Zr4RhGe (space group I422), Nb substituting for Zr, 1 in 16
functional: PBEsol
density of states within about 0.4 eV of the Fermi level: 0.971 states/eV per atom

(311)-oriented IrSn2 surface (space group Fm-3m), 3.8 Å slab
functional: r2SCAN+SOC
work function: 4.32 eV

kesterite-type Cu2ZnGeTe4
functional: TPSSh
calculated gap between filled and empty levels: 0.390 eV

Ag4PdSn (space group C2)
functional: PBEsol
volume: 17.1 Å³/atom

hexagonal Ga2S3 (space group P61), C substituting for S (site 3 of 3), 1 in 18
functional: PBEsol
substitution energy: 5.22 eV

HgGaSbTe (space group R3m)
functional: HSE06
calculated widest gap near the Fermi level: 0.290 eV
calculated gap between filled and empty levels: 0.290 eV

RuPd3Si3Ge (space group Pm)
functional: r2SCAN
density: 8.152 g/cm³
mean distance to the nearest neighbour: 2.430 Å
lattice constant a: 5.698 Å
lattice constant b: 3.237 Å
lattice constant c: 6.375 Å
β of the conventional cell: 90.06 °

Cu2ZnSiS2Te2 (space group Fmm2)
functional: r2SCAN
hole mass (harmonic mean over directions): 0.442 m_e

LiAgGa2S4 (space group I-4), neutral Ag vacancy, 32-atom cell
functional: r2SCAN
mean outward shift of the defect site's first shell of neighbours: -0.142 Å
largest shift of a host atom: 0.147 Å

(010)-oriented Si3Ge2Sn surface (space group Cm), H-capped slab of thickness 8.0 Å
functional: sX-LDA
electron affinity: 3.52 eV

(010)-oriented TlGeI3 surface (space group Pnma), 4.3 Å slab
functional: HSE06
calculated band gap: 3.42 eV

RbK3Au2P2 (space group Pm), Sr_K (site 2 of 3), sublattice concentration 1/12
functional: PBEsol
remark: doubtful
substitution energy: 0.03 eV

Cs2MoO2S2 (space group C2/c), (001) surface, 13.1 Å film
functional: HSE06
ionization energy: 6.16 eV

SnPbS2 (space group Pmmm), neutral S vacancy (next to 6 Sn), 24-atom cell, from the pure elements
functional: PET-MAD-S 1.6 (machine-learned potential)
defect formation energy: 2.52 eV

Sr5PbTe6 (space group P-31m)
functional: PBEsol
longitudinal speed of sound in a polycrystal: 3.418 km/s
transverse speed of sound in a polycrystal: 1.918 km/s
elastic Debye temperature: 192.1 K

(100)-oriented Fe5Rh surface (space group C2/m), 4.3 Å slab
functional: HSE06
density of states within about 0.2 eV of the Fermi level: 0.180 states/eV per atom
spin polarisation near the Fermi level: 44.84 %
largest spin moment on one atom: 3.416 μB